Calculated properties

compound & space group & system & theory & result \\
\hline
IrPt$_4$Ag$_3$ & P3m1 & - & PBEsol & atomic volume 15.4 Å3/atom \\
Ag2InAsSe4 & I-4 & - & r2SCAN & m$_e$* 0.41 m₀ \\
UBi$_2$ & Pnma & - & PBEsol & total magnetic moment per atom 0.73 Bohr magnetons per atom \\
V$_6$MnCo & Cmmm & at p = 2.5 GPa & HISS & atomic volume 11.8 Å3/atom \\